DFT results

According to CHGNet 0.3.0 (machine-learned potential), Mn₅B₂ [No. 15] (under uniaxial strain of +1% in the [010] direction) has an energy relative to the unstrained cell of 0.417 meV/atom and a uniaxial stress, positive in tension of 1.423 GPa. According to HSE06, AgSbF4 [P4/mmm] has a calculated smallest direct gap of 3.925 eV, a hole mass (harmonic mean over directions) of 1.697 m_e and a median energy of the optical transitions of 9.248 eV. At the PBEsol level, RhPbS [No. 14] shows a calculated band gap of 0.0 eV. According to HSE06, HoSb2O4I [P4/mmm] has a calculated band gap of 1.5 eV. At the PBEsol level, Ag₄Cu₅Al₃ [No. 156] shows a volume of 14 Å³/atom. According to OFR2, NbSn [No. 139] has a density of states within about 0.2 eV of the Fermi level of 0.705 states/eV per atom and a mean Fermi velocity of 3.464 10⁵ m/s. At the r2SCAN level, KYbBr₃ [No. 221] shows a volume of 35 Å³/atom. At the PBEsol level, LiScRhSb [No. 216] shows a mean electron effective mass of 0.51 m_e. According to rMS-RPBEl, LiNiC₂O₆ [No. 148] has a density of states within about 0.2 eV of the Fermi level of 0.351 states/eV per atom, a spin polarisation near the Fermi level of 100 % and a largest spin moment on one atom of 1.129 μB. At the SevenNet-0 (machine-learned potential) level, ordered SrZr₀.₅Ti₀.₅O₃ [No. 12] shows a lowest optical phonon at the zone centre (negative if imaginary) of 52.56 cm⁻¹. According to r²SCAN+D3(BJ), C₁₂H₁₀I₂ZnN₂O₄ [No. 2] has a calculated smallest direct gap of 1.922 eV. At the PBEsol level, MgHfPtZn [No. 131] (under biaxial strain of +1.2% in the (001) plane) shows a density of states within about 0.2 eV of the Fermi level of 0.458 states/eV per atom, an energy relative to the unstrained cell of 1.871 meV/atom and a mean in-plane stress, positive in tension of 1.187 GPa. At the HSE06+D3(BJ) level, AsAt₃ [No. 148] shows a formation energy of -0.4 eV/atom. According to r2SCAN, Sc₃Ni [No. 63] (under biaxial strain of -4.5% in the (001) plane) has a calculated band gap of 0.0 eV. According to r2SCAN, MgV₃O₈ [No. 12] has a largest spin moment on one atom of 0.906 μB. According to r2SCAN, Ni₇AlGe₂ [No. 139] has a volume of 12 Å³/atom.